| formula | symmetry | system | functional | remark | result |
|---|---|---|---|---|---|
| tetragonal Mg3Pd4Ta | P4/mmm, no. 123 | on the lattice of Mg3HfPd4 | DFT-PBEsol | - | electronic density of states near the Fermi level (within about 0.2 eV) 0.586 states/eV per atom |
| InSb | P21/m | - | DFT-HSE06 | doubtful | electronic density of states near the Fermi level (within about 0.2 eV) 0.421 states/eV per atom |
| rhombohedral Cd2CuMgO4 | R3m, no. 160 | - | LDA+U | - | electronic density of states near the Fermi level (within about 0.2 eV) 0.100 states/eV per atom; degree of spin polarisation around EF -93.34 %; maximum local spin moment 0.657 μ_B |
| rhombohedral GaInPSb | R3m, no. 160 | - | DFT-PBEsol | - | electronic density of states near the Fermi level (within about 0.2 eV) 0.150 states/eV per atom; Fermi velocity averaged over the Fermi surface 3.895 10⁵ m/s |
| rhombohedral Au2GaSr | R-3m, no. 166 | - | SCAN | - | electronic density of states near the Fermi level (within about 0.2 eV) 0.365 states/eV per atom; Fermi velocity averaged over the Fermi surface 9.400 10⁵ m/s |
| tetragonal ordered Hf0.5Zr0.5Li | P4mm, no. 99 | - | TASK | - | electronic density of states near the Fermi level (within about 0.2 eV) 0.446 states/eV per atom; Fermi velocity averaged over the Fermi surface 3.407 10⁵ m/s |
| orthorhombic Al3CuNi2 | Cmmm, no. 65 | at 10 GPa | DFT-PBEsol | - | electronic density of states near the Fermi level (within about 0.2 eV) 0.257 states/eV per atom |
| Ti2Se | P63/mmc | - | LAK | - | electronic density of states near the Fermi level (within about 0.2 eV) 0.665 states/eV per atom |
| W6PtAl | Pm-3 | - | DFT (LDA) | - | electronic density of states near the Fermi level (within about 0.2 eV) 0.430 states/eV per atom |
| La3AlC | Pm-3m | - | DFT-HSE06 | - | electronic density of states near the Fermi level (within about 0.2 eV) 0.418 states/eV per atom |
| trigonal HfS2Te2V | P-3m1, no. 164 | on the lattice of HfSnS2Te2 | rVV10 | - | electronic density of states near the Fermi level (within about 0.2 eV) 0.805 states/eV per atom; degree of spin polarisation around EF 78.72 %; maximum local spin moment 1.522 μ_B |
| CaSn2Sb | P4/mmm | -3% biaxial strain in the (001) plane | DFT-PBEsol | - | electronic density of states near the Fermi level (within about 0.2 eV) 0.499 states/eV per atom; average in-plane stress (tensile positive) -2.558 GPa |
| trigonal Ag3Al6Cu | P-3m1, no. 164 | - | DFT-r2SCAN | - | electronic density of states near the Fermi level (within about 0.2 eV) 0.236 states/eV per atom |
| trigonal Ge2Si3Sn | P3m1, no. 156 | -1.6% uniaxial strain along [0001] | PBEsol+SOC | - | electronic density of states near the Fermi level (within about 0.2 eV) 0.080 states/eV per atom |
| CsCl-type CuSc | - | - | DFT (LDA) | - | electronic density of states near the Fermi level (within about 0.2 eV) 0.655 states/eV per atom; Fermi velocity averaged over the Fermi surface 4.956 10⁵ m/s |
| In2GaTe3 | P-3m1 | +1% biaxial strain in the (0001) plane | DFT-r2SCAN | - | electronic density of states near the Fermi level (within about 0.2 eV) 0.389 states/eV per atom; polarization-averaged intraband plasma energy 5.038 eV; basal-plane Drude plasma energy ħω_p 5.061 eV; direction-averaged ρλ 16.80 10⁻¹⁶ Ω m²; basal-plane ρλ 16.41 10⁻¹⁶ Ω m²; c-axis resistivity–mean free path product 17.63 10⁻¹⁶ Ω m² |
| orthorhombic Al3IrTiW | Amm2, no. 38 | - | DFT-HSE06 | - | electronic density of states near the Fermi level (within about 0.2 eV) 0.322 states/eV per atom |
| orthorhombic CGeSi2 | Pmn21, no. 31 | +2.4% uniaxial strain along [010] | BEEF-vdW | - | electronic density of states near the Fermi level (within about 0.2 eV) 0.183 states/eV per atom |
| CaMnRhP2 | I-4m2 | -1% uniaxial strain along [100] | DFT-PBEsol | - | electronic density of states near the Fermi level (within about 0.2 eV) 0.436 states/eV per atom; E(ε) − E(0) 1.123 meV per atom; uniaxial normal stress (compression negative) -2.396 GPa |
| trigonal S3TaTeW | P3m1, no. 156 | +3% uniaxial strain along [1-100], other dimensions held | HSE06+D3(BJ) | - | electronic density of states near the Fermi level (within about 0.2 eV) 0.341 states/eV per atom; E(ε) − E(0) 11.73 meV per atom; uniaxial normal stress (compression negative) 6.434 GPa |
| IrIn6 | P4/mmm | - | TM | doubtful | electronic density of states near the Fermi level (within about 0.2 eV) 0.467 states/eV per atom |
| hexagonal InPd2Sr | P63/mmc, no. 194 | +0.5% uniaxial strain along [11-20] | DFT-HSE06 | - | electronic density of states near the Fermi level (within about 0.2 eV) 0.379 states/eV per atom; E(ε) − E(0) 0.231 meV per atom; uniaxial normal stress (compression negative) 0.617 GPa |
| cubic Au2Sr | Fd-3m, no. 227 | - | LDA (VWN) | - | electronic density of states near the Fermi level (within about 0.2 eV) 0.670 states/eV per atom |
| trigonal MoN2V | P-3m1, no. 164 | - | DFT-HSE06 | - | electronic density of states near the Fermi level (within about 0.2 eV) 0.391 states/eV per atom; Fermi velocity averaged over the Fermi surface 5.800 10⁵ m/s |